{"compound": "MgNiCr₄O₈", "space_group": "F-43m", "system": "biaxially strained by +2.4% in the (111) plane", "method": "DFT (PBEsol)", "remark": "doubtful", "electronic DOS in a window of about ±0.4 eV centered on the Fermi energy [states/eV per atom]": 0.584, "spin polarisation near the Fermi level [%]": 14.52, "strain energy Es [meV per atom]": 9.787}
{"compound": "RuCo₃Cu₂", "space_group": "Pmmm", "method": "WC", "magnetic moment per atom [μB per atom]": 0.87}
{"compound": "ordered In₀.₅Ga₀.₅As₀.₅Sb₀.₅", "space_group": "P3m1", "system": "biaxially strained by -3.6% in the (0001) plane", "method": "PBE+D3", "electronic DOS in a window of about ±0.2 eV centered on the Fermi energy [states/eV per atom]": 0.174, "average band velocity magnitude at EF [10⁵ m/s]": 3.640}
{"compound": "Mg₂PdAg", "space_group": "P4/mmm", "system": "biaxially strained by +1.2% in the (110) plane", "method": "PET-OMat-S (machine-learned potential)", "remark": "without LO-TO splitting", "highest optical phonon frequency at Γ [cm-1]": 260}
{"compound": "ordered Hf₀.₇₅Ti₀.₂₅O₂", "space_group": "C222", "method": "LAK", "ΔEf [eV atom⁻¹]": -3.80}
{"compound": "AlGa3O6", "space_group": "Cm", "system": "+1% uniaxial strain along [001]", "method": "DFT (PBE)", "electron band mass [m_0]": 0.26}
{"compound": "In₂AlP₂As", "space_group": "Imm2", "system": "under uniaxial strain of -2% in the [010] direction", "method": "DFT (PBEsol)", "electron band mass [m_0]": 0.08}
{"compound": "ordered Mg₀.₂₅Cd₀.₂₅Zn₀.₅O", "space_group": "Pm", "method": "DFT (PBE)", "remark": "doubtful", "static k value": 11.1}
{"compound": "ordered Sc₀.₂₅In₀.₂₅Al₀.₅N", "space_group": "P-42m", "system": "in the ScGaAl₂N₄ lattice", "method": "DFT (PBEsol)", "static k value": 9.8}
{"compound": "TaAl", "space_group": "P4/mmm", "method": "PET-OMat-S (machine-learned potential)", "Voigt–Reuss–Hill shear modulus [GPa]": 53.29, "Young's modulus (Voigt–Reuss–Hill average) [GPa]": 143.2, "second-order elastic constant C11 [GPa]": 333.4, "second-order elastic constant C12 [GPa]": 19.18, "second-order elastic constant C13 [GPa]": 108.5, "second-order elastic constant C33 [GPa]": 236.4}
{"compound": "GaAlB2Sb4", "space_group": "Pmm2", "method": "rVV10", "density ρ [g/cc]": 4.707, "average nearest-neighbor distance [Å]": 2.291, "cell parameter a [Å]": 4.079, "lattice parameter b [Å]": 7.110, "lattice constant c [Å]": 7.365, "mean radius of the first coordination shell around the antimony site [Å]": 2.239}
{"compound": "Fe3Pd", "space_group": "Pm-3m", "method": "DFT-LDA", "remark": "not the ground state; doubtful", "density ρ [g/cc]": 10.15, "average nearest-neighbor distance [Å]": 2.512, "cell parameter a [Å]": 3.552, "mean Pd-site bond distance (CN = 12) [Å]": 2.512}
{"compound": "TaNbO₅", "space_group": "Cmcm", "system": "at a pressure of 8 GPa", "method": "SevenNet-0 (machine-learned potential)", "mean atomic volume [Å³/atom]": 16.5}
{"compound": "double perovskite Ca₂TiSiO₆", "system": "under uniaxial strain of +2.4% in the [001] direction", "method": "DFT (r2SCAN)", "computed energy band gap [eV]": 2.71}
{"compound": "Li₂NbBiO₆", "space_group": "R3", "method": "SevenNet-l3i5 (machine-learned potential)", "frequency of the lowest Γ-point optical mode (negative values denote imaginary frequencies) [cm-1]": 106.7}
{"compound": "PdFeCoNi", "space_group": "Pmm2", "method": "DFT (PBEsol)", "computed energy band gap [eV]": 0.00}